Computed values

Crystal & Case & Theory & Remark & Result \\
\hline
In-Ga-O in the amorphous phase (In:Ga at. ratio 3:1) & O atom (bonded to 4 In; 3.99 Å from the defect) at an O vacancy holding one H (charge +1; as H on metal; the missing O was bonded to 4 In; nearest metals In at 2.2 Å, In at 2.4 Å, In at 2.6 Å, In at 2.7 Å and Ga at 2.9 Å) & LAK on r2SCAN geometries & such values missed their lab check; a learned potential made the glass & ¹⁷O quadrupole coupling constant (C_Q) -2.59 MHz \\
amorphous Ga-Zn oxide (Ga:Zn = 1:2) & O atom (bonded to 3 Ga; 3.97 Å from the defect) at an O vacancy with one H 2.6 Å away (charge -1; as H on metal; the missing O was bonded to 4 Zn; the metals nearest to the vacant site are Zn at 1.5 Å, Zn at 1.6 Å, Zn at 1.8 Å, Zn at 2.1 Å and Zn at 3.5 Å) & DFT (r2SCAN) & such values missed their lab check; a learned potential made the glass; metals trap two of the electrons, and in HSE06 such forms are almost never as stable as charge +1 & ¹⁷O quadrupole coupling constant (C_Q) 4.88 MHz; asymmetry ηQ of the quadrupole coupling tensor 0.03 \\
amorphous In-Zn oxide (In:Zn = 1:2) & O atom (of a hydroxyl; neighbours Zn at 2.05 Å (which has 4 O), Zn at 2.10 Å (5 O), In at 2.30 Å (6 O); H at 0.969 Å; 0.97 Å from the defect) at interstitial H (charge +1; as a hydroxyl; nearest metals Zn at 2.4 Å, Zn at 2.5 Å, Zn at 2.6 Å, Zn at 2.7 Å and In at 2.7 Å) & DFT (r2SCAN) & such values missed their lab check; a learned potential made the glass & ¹⁷O quadrupole coupling constant (C_Q) -6.28 MHz; asymmetry ηQ of the quadrupole coupling tensor 0.46 \\
amorphous In₂O₃ & O atom (bonded to 3 In; 3.01 Å from the defect) at an O vacancy (charge +2; the missing O was bonded to 3 In; nearest metals In at 2.2 Å, In at 2.4 Å, In at 2.6 Å, In at 3.0 Å and In at 3.4 Å) & DFT (r2SCAN) & such values missed their lab check; a learned potential made the glass & ¹⁷O quadrupole coupling constant (C_Q) 5.18 MHz; asymmetry ηQ of the quadrupole coupling tensor 0.52 \\
amorphous phase of In-Ga-Zn-O with 3:2:1 cation stoichiometry & O atom (bonded to 3 In and 1 Ga at 1.96 to 2.25 Å), quenched structure 4, no defects & HSE06 on r2SCAN geometries & such values missed their lab check; a learned potential made the glass & ¹⁷O quadrupole coupling constant (C_Q) 4.27 MHz \\
In-Ga-O in the amorphous phase (In:Ga at. ratio 1:1) & O atom (bonded to 2 In and 1 Ga; 2.54 Å from the defect) at an O vacancy (charge +2; the missing O was bonded to 3 In; nearest metals In at 2.7 Å, In at 2.7 Å, Ga at 2.8 Å, In at 2.9 Å and In at 3.2 Å) & LAK on r2SCAN geometries & such values missed their lab check; a learned potential made the glass & ¹⁷O quadrupole coupling constant (C_Q) 4.74 MHz \\
Ga-Zn-O in the amorphous phase (Ga:Zn at. ratio 5:1) & O atom (neighbours Ga at 1.83 Å (which has 4 O), Ga at 1.86 Å (4 O), Ga at 1.99 Å (5 O); 2.38 Å from the defect) at an O vacancy holding one H (charge +1; as H on metal; the missing O was bonded to 3 Ga; nearest metals Ga at 1.7 Å, Ga at 2.3 Å, Ga at 2.5 Å, Ga at 2.9 Å and Ga at 3.3 Å) & DFT (r2SCAN) & such values missed their lab check; a learned potential made the glass & ¹⁷O quadrupole coupling constant (C_Q) 5.62 MHz; asymmetry ηQ of the quadrupole coupling tensor 0.60 \\
amorphous phase of In-Ga-Zn-O with 2:3:1 cation stoichiometry & O atom (bonded to 2 In and 1 Ga; 2.85 Å from the defect) at interstitial H (charge -1; as H on metal; nearest metals Ga at 1.7 Å, Zn at 1.7 Å, Ga at 2.5 Å, In at 3.5 Å and In at 3.6 Å) & DFT (r2SCAN) & such values missed their lab check; a learned potential made the glass; usually not the lowest form at this charge; includes a lasting rearrangement of the glass & ¹⁷O quadrupole coupling constant (C_Q) 5.24 MHz; asymmetry ηQ of the quadrupole coupling tensor 0.18 \\
amorphous Ga₂O₃ & O atom (bonded to 3 Ga; 2.92 Å from the defect) at interstitial H (charge -1; as H on metal; nearest metals Ga at 1.5 Å, Ga at 2.4 Å, Ga at 3.1 Å, Ga at 3.2 Å and Ga at 3.3 Å) & HSE06 on r2SCAN geometries & such values missed their lab check; a learned potential made the glass; usually not the lowest form at this charge & ¹⁷O quadrupole coupling constant (C_Q) 5.00 MHz \\
Ga-Zn-O in the amorphous phase (Ga:Zn at. ratio 1:1) & O atom (bonded to 2 Ga; 3.99 Å from the defect) at an O vacancy holding one H (charge -1; as H on metal; the missing O was bonded to 2 Ga and 1 Zn; nearest metals Zn at 1.7 Å, Ga at 1.7 Å, Ga at 2.1 Å, Zn at 3.4 Å and Ga at 3.5 Å) & LAK on r2SCAN geometries & such values missed their lab check; a learned potential made the glass; metals trap two of the electrons & ¹⁷O quadrupole coupling constant (C_Q) -5.54 MHz \\
amorphous In-Ga-Zn oxide (In:Ga:Zn = 1:4:1) & O atom (neighbours Ga at 1.89 Å (which has 4 O), Ga at 1.93 Å (4 O), Ga at 1.95 Å (4 O); 2.32 Å from the defect) at an O vacancy with one H 2.5 Å away (charge +1; as H on metal; the missing O was bonded to 3 Ga; the metals nearest to the vacant site are Ga at 1.8 Å, Ga at 2.2 Å, Ga at 2.3 Å, Zn at 2.8 Å and Ga at 3.1 Å) & DFT (r2SCAN) & such values missed their lab check; a learned potential made the glass & ¹⁷O quadrupole coupling constant (C_Q) 6.70 MHz; asymmetry ηQ of the quadrupole coupling tensor 0.16 \\
In-Ga-O in the amorphous phase (In:Ga at. ratio 1:2) & O atom (bonded to 1 In and 2 Ga; to 1 In and 3 Ga without the defect; 2.11 Å from the defect) at an O vacancy (charge 0; the missing O was bonded to 3 Ga; nearest metals Ga at 1.6 Å, Ga at 2.0 Å, Ga at 2.1 Å, In at 3.3 Å and Ga at 3.4 Å) & HSE06 on r2SCAN geometries & such values missed their lab check; a learned potential made the glass; includes a lasting rearrangement of the glass & ¹⁷O quadrupole coupling constant (C_Q) 2.63 MHz \\
amorphous Ga-Zn oxide (Ga:Zn = 2:1) & O atom (neighbours Ga at 1.93 Å (which has 4 O), Ga at 1.94 Å (4 O), Zn at 2.03 Å (4 O), Ga at 2.09 Å (5 O); 3.52 Å from the defect) at an O vacancy holding one H (charge +1; as H on metal; the missing O was bonded to 3 Ga; nearest metals Ga at 1.6 Å, Ga at 2.7 Å, Ga at 3.2 Å, Ga at 3.4 Å and Zn at 3.4 Å) & HSE06 on r2SCAN geometries & such values missed their lab check; a learned potential made the glass; the sign means little, as η is near 1 & ¹⁷O quadrupole coupling constant (C_Q) -4.57 MHz; asymmetry ηQ of the quadrupole coupling tensor 0.97 \\
amorphous Ga-Zn oxide (Ga:Zn = 1:5) & O atom (bonded to 1 Ga and 3 Zn; 3.31 Å from the defect) at an O vacancy with one H 2.4 Å away (charge -1; as H on metal; the missing O was bonded to 4 Zn; the metals nearest to the vacant site are Zn at 1.6 Å, Zn at 1.6 Å, Zn at 1.8 Å, Zn at 2.3 Å and Zn at 3.2 Å) & DFT (r2SCAN) & such values missed their lab check; a learned potential made the glass; the structure isn't a minimum in HSE06; it may ionize in a larger cell; metals trap two of the electrons, and in HSE06 such forms are almost never as stable as charge +1 & ¹⁷O quadrupole coupling constant (C_Q) 2.65 MHz; asymmetry ηQ of the quadrupole coupling tensor 0.33 \\
amorphous In-Zn oxide (In:Zn = 2:1) & O atom (bonded to 2 In and 1 Zn at 1.94 to 2.09 Å), defect-free, quenched sample 5 & DFT (r2SCAN) & such values missed their lab check; a learned potential made the glass; the sign means little, as η is near 1 & ¹⁷O quadrupole coupling constant (C_Q) 4.26 MHz; asymmetry ηQ of the quadrupole coupling tensor 1 \\
amorphous phase of In-Ga-Zn-O with 1:3:2 cation stoichiometry & O atom (bonded to 2 Ga and 1 Zn; 3.84 Å from the defect) at an O vacancy (charge +2; the missing O was bonded to 2 Ga and 1 Zn; nearest metals Ga at 1.9 Å, Zn at 2.6 Å, Ga at 2.6 Å, Ga at 3.3 Å and Zn at 3.4 Å) & LAK on r2SCAN geometries & such values missed their lab check; a learned potential made the glass; the sign means little, as η is near 1 & ¹⁷O quadrupole coupling constant (C_Q) -3.77 MHz \\
amorphous phase of In-Ga-Zn-O with 1:2:1 cation stoichiometry & O atom (bonded to 1 In and 2 Ga; 2.57 Å from the defect) at an O vacancy holding one H (charge +1; as H on metal; the missing O was bonded to 1 In and 2 Ga; nearest metals Ga at 1.7 Å, In at 2.7 Å, Ga at 2.9 Å, Ga at 3.0 Å and Zn at 3.1 Å) & LAK on r2SCAN geometries & such values missed their lab check; a learned potential made the glass & ¹⁷O quadrupole coupling constant (C_Q) 5.23 MHz \\
In-Ga-O in the amorphous phase (In:Ga at. ratio 1:5) & O atom (bonded to 1 In and 2 Ga at 1.82 to 2.13 Å) (the 3rd highest in coupling of 3 such), quenched structure 8, no defects & HSE06 on r2SCAN geometries & such values missed their lab check; a learned potential made the glass & ¹⁷O quadrupole coupling constant (C_Q) -5.27 MHz \\
amorphous In-Zn oxide (In:Zn = 1:3) & O atom (bonded to 3 In; 2.65 Å from the defect) at an O vacancy holding two H (charge 0; as two H on metals; the missing O was bonded to 1 In and 3 Zn; nearest metals In at 2.0 Å, Zn at 2.1 Å, Zn at 2.1 Å, Zn at 2.3 Å and In at 3.3 Å) & LAK on r2SCAN geometries & such values missed their lab check; a learned potential made the glass & ¹⁷O quadrupole coupling constant (C_Q) 4.53 MHz \\
amorphous phase of In-Ga-Zn-O with 2:1:3 cation stoichiometry & O atom (bonded to 4 Zn at 1.90 to 1.99 Å), quenched structure 7, no defects & HSE06 on r2SCAN geometries & such values missed their lab check; a learned potential made the glass & ¹⁷O quadrupole coupling constant (C_Q) 1.71 MHz \\
In-Zn-O in the amorphous phase (In:Zn at. ratio 1:1) & O atom (bonded to 3 In and 1 Zn at 1.97 to 2.28 Å), quenched structure 6, no defects & DFT (r2SCAN) & such values missed their lab check; a learned potential made the glass & ¹⁷O quadrupole coupling constant (C_Q) -2.75 MHz; asymmetry ηQ of the quadrupole coupling tensor 0.84 \\
amorphous In-Ga oxide (In:Ga = 2:1) & O atom (bonded to 4 In; 3.85 Å from the defect) at interstitial H (charge +1; as a hydroxyl; nearest metals Ga at 2.4 Å, In at 2.6 Å, Ga at 2.8 Å, Ga at 2.9 Å and In at 3.0 Å) & LAK on r2SCAN geometries & such values missed their lab check; a learned potential made the glass; the sign means little, as η is near 1 & ¹⁷O quadrupole coupling constant (C_Q) 1.57 MHz \\
In-Zn-O in the amorphous phase (In:Zn at. ratio 1:5) & O atom (bonded to 4 Zn; 3.74 Å from the defect) at interstitial H (charge +1; as a hydroxyl; nearest metals Zn at 2.3 Å, Zn at 2.4 Å, Zn at 2.5 Å, Zn at 2.6 Å and Zn at 3.1 Å) & LAK on r2SCAN geometries & such values missed their lab check; a learned potential made the glass & ¹⁷O quadrupole coupling constant (C_Q) -3.28 MHz \\
amorphous phase of In-Ga-Zn-O with 10:1:1 cation stoichiometry & O atom (bonded to 3 In and 1 Zn; to 4 In without the defect; 2.90 Å from the defect) at an O vacancy holding one H (charge -1; as H on metal; the missing O was bonded to 4 In; nearest metals In at 2.0 Å, In at 2.4 Å, Zn at 2.6 Å, In at 2.8 Å and In at 2.8 Å) & HSE06 on r2SCAN geometries & such values missed their lab check; a learned potential made the glass; it may ionize in a larger cell; metals trap two of the electrons, and in HSE06 such forms are almost never as stable as charge +1; includes a lasting rearrangement of the glass & ¹⁷O quadrupole coupling constant (C_Q) 2.84 MHz \\
amorphous In-Zn oxide (In:Zn = 5:1) & O atom (bonded to 3 In; 2.68 Å from the defect) at interstitial H (charge -1; as a hydroxyl; nearest metals In at 2.5 Å, In at 2.6 Å, In at 2.6 Å, In at 2.8 Å and In at 2.9 Å) & DFT (r2SCAN) & such values missed their lab check; a learned potential made the glass; it may ionize in a larger cell; metals trap two of the electrons, and in HSE06 such forms are almost never as stable as charge +1 & ¹⁷O quadrupole coupling constant (C_Q) 5.38 MHz; asymmetry ηQ of the quadrupole coupling tensor 0.32 \\
amorphous phase of In-Ga-Zn-O with 4:1:1 cation stoichiometry & O atom (bonded to 2 In and 1 Ga; 2.90 Å from the defect) at an O vacancy holding one H (charge -1; as H on metal; the missing O was bonded to 3 In; nearest metals In at 1.4 Å, In at 2.2 Å, In at 2.6 Å, In at 3.6 Å and Ga at 3.8 Å) & DFT (r2SCAN) & such values missed their lab check; a learned potential made the glass; metals trap two of the electrons, and in HSE06 such forms are almost never as stable as charge +1; includes a lasting rearrangement of the glass & ¹⁷O quadrupole coupling constant (C_Q) 5.63 MHz; asymmetry ηQ of the quadrupole coupling tensor 0.14 \\
amorphous In-Ga-Zn oxide (In:Ga:Zn = 1:1:2) & O atom (bonded to 1 Ga and 3 Zn; 3.74 Å from the defect) at interstitial H (charge -1; as a hydroxyl; nearest metals Zn at 2.4 Å, Zn at 2.4 Å, Zn at 2.5 Å, Zn at 2.8 Å and In at 2.9 Å) & HSE06 on r2SCAN geometries & such values missed their lab check; a learned potential made the glass; it may ionize in a larger cell; metals trap two of the electrons, and in HSE06 such forms are almost never as stable as charge +1; includes a lasting rearrangement of the glass & ¹⁷O quadrupole coupling constant (C_Q) -2.08 MHz \\
amorphous phase of In-Ga-Zn-O with 3:1:1 cation stoichiometry & O atom (neighbours Ga at 1.86 Å (which has 4 O), Zn at 1.92 Å (4 O), In at 2.09 Å (6 O); 2.47 Å from the defect) at an O vacancy holding two H (charge 0; as two H on metals; the missing O was bonded to 1 In and 2 Ga; nearest metals Ga at 2.0 Å, Ga at 2.2 Å, In at 2.7 Å, In at 3.4 Å and In at 3.6 Å) & HSE06 on r2SCAN geometries & such values missed their lab check; a learned potential made the glass & ¹⁷O quadrupole coupling constant (C_Q) 4.09 MHz; asymmetry ηQ of the quadrupole coupling tensor 0.50 \\
amorphous phase of In-Ga-Zn-O with 5:1:3 cation stoichiometry & O atom (bonded to 2 In and 1 Ga; 3.95 Å from the defect) at an O vacancy with one H 2.5 Å away (charge -1; as H on metal; the missing O was bonded to 3 In and 1 Zn; the metals nearest to the vacant site are In at 1.6 Å, In at 1.8 Å, Zn at 2.7 Å, In at 2.7 Å and In at 3.3 Å) & DFT (r2SCAN) & such values missed their lab check; a learned potential made the glass; metals trap two of the electrons, and in HSE06 such forms are almost never as stable as charge +1 & ¹⁷O quadrupole coupling constant (C_Q) 5.77 MHz; asymmetry ηQ of the quadrupole coupling tensor 0.51 \\
amorphous In-Ga-Zn oxide (In:Ga:Zn = 1:3:6) & O atom (bonded to 3 Ga; to 2 Ga and 1 Zn without the defect; 1.95 Å from the defect) at an O vacancy (charge +2; the missing O was bonded to 2 Ga and 1 Zn; nearest metals Ga at 1.6 Å, Ga at 2.0 Å, Zn at 2.4 Å, Ga at 3.3 Å and Zn at 3.3 Å) & HSE06 on r2SCAN geometries & such values missed their lab check; a learned potential made the glass; includes a lasting rearrangement of the glass & ¹⁷O quadrupole coupling constant (C_Q) 7.18 MHz \\
amorphous phase of In-Ga-Zn-O with 1:1:4 cation stoichiometry & O atom (bonded to 4 Zn; 2.79 Å from the defect) at an O vacancy with one H 2.1 Å away (charge -1; as H on metal; the missing O was bonded to 1 Ga and 2 Zn; the metals nearest to the vacant site are Ga at 1.5 Å, Zn at 1.6 Å, Zn at 1.9 Å, Ga at 3.3 Å and Zn at 3.4 Å) & DFT (r2SCAN) & such values missed their lab check; a learned potential made the glass; it may ionize in a larger cell; metals trap two of the electrons, and in HSE06 such forms are almost never as stable as charge +1 & ¹⁷O quadrupole coupling constant (C_Q) 2.54 MHz; asymmetry ηQ of the quadrupole coupling tensor 0.85 \\
amorphous phase of In-Ga-Zn-O with 3:1:2 cation stoichiometry & O atom (bonded to 1 In, 1 Ga and 1 Zn; 3.62 Å from the defect) at an O vacancy (charge +2; the missing O was bonded to 2 In and 1 Zn; nearest metals Zn at 2.2 Å, In at 2.3 Å, In at 2.4 Å, Zn at 2.7 Å and In at 3.0 Å) & HSE06 on r2SCAN geometries & such values missed their lab check; a learned potential made the glass; includes a lasting rearrangement of the glass & ¹⁷O quadrupole coupling constant (C_Q) 5.42 MHz \\